Simulation summary

Crystal; Symmetry; System; Method; Remark; CQ(⁵⁹Co) [MHz]
3C-SiC; F-43m; Co on Si's site, 3C polytype, charge -1, spin 2, about D2d symmetry, nucleus: Co with 4 C at 1.99 Å, part of the defect and with the most spin; PBEsol on HSE06 geometries; "not checked against measurements; not a gapped ground state in this method"; 32.9